First-principles data

Mg7BeSi16O40 (No. 3) / DD-r²SCANH / computed energy gap: 9.71 eV
La2P3N7 (No. 113) / HSE06 / computed energy gap: 4.20 eV
LiSiC (No. 164) / HSE06 / computed energy gap: 0.00 eV
Au2SbAsTe2 (No. 9) / HSE06 / computed energy gap: 0.55 eV
Si2Te3 (No. 166) / r²SCAN+D4 / computed energy gap: 0.00 eV [experiment: Si2Te3 (hexagonal, P-31c): band gap 1.89 eV]
MgSnAsP (Cc) / HSE06 / computed energy gap: 1.64 eV
potassium copper sulfide KCuS2 (No. 15) / HSE06 / computed energy gap: 1.77 eV
rubidium magnesium bromide Rb2MgBr4 (No. 139), start: r²SCAN / GW (G₀W₀@r²SCAN) / computed energy gap: 6.76 eV
chalcopyrite BeCN2, spin-unpolarized / HSE06 / computed energy gap: 5.18 eV
TiNb2 (Fd-3m) / r²SCAN / computed energy gap: 0.00 eV
CaGe5(P2Se6)3 (No. 7) / r²SCAN+rVV10 / computed energy gap: 1.84 eV
Rh2SiP2Te (No. 4) / HSEsol / computed energy gap: 1.11 eV
YSiI (No. 164) / r²SCAN / computed energy gap: 0.00 eV
lead molybdenum oxide Pb3MoO6 (No. 62) / HSE06 / computed energy gap: 3.76 eV
PtSe (P42/mmc) / HSE06 / computed energy gap: 0.93 eV
bismuth tin telluride BiSnTe (No. 129) / r²SCAN+rVV10 / computed energy gap: 0.00 eV